Computed values

amorphous InGaZnO4 of low density (5.53 g/cm³), O atom (bonded to 2 In, 1 Ga and 1 Zn; 3.53 Å from the defect) at an O vacancy holding one H (charge -1; as H on metal; the missing O was bonded to 2 In and 1 Ga; nearest metals In at 1.4 Å, In at 2.1 Å, Ga at 2.7 Å, Ga at 3.2 Å and Zn at 3.2 Å); HSE06 on r²SCAN geometries (remark: such values missed their lab check; a learned potential made the glass; it may ionize in a larger cell; metals trap two of the electrons, and in HSE06 such forms are almost never as stable as charge +1); ¹⁷O QCC (C_Q): -3.02 MHz
non-crystalline In-Zn oxide of metal composition In:Zn = 1:1, O atom (bonded to 2 In and 2 Zn; 3.46 Å from the defect) at interstitial H (charge +1; as a hydroxyl; nearest metals Zn at 2.5 Å, Zn at 2.5 Å, In at 2.8 Å, In at 2.9 Å and In at 3.1 Å); DFT-r2SCAN (remark: such values missed their lab check; a learned potential made the glass); ¹⁷O QCC (C_Q): 2.32 MHz; quadrupole asymmetry parameter η: 0.79